According to mBJ, tetragonal Rb<sub>2</sub>ZnO<sub>2</sub> (I4/mmm) has a mean electron effective mass of 0.75 electron masses.
According to r2SCAN meta-GGA, HfPbGe2O8 (Pmmm) has a mean electron effective mass of 0.23 electron masses.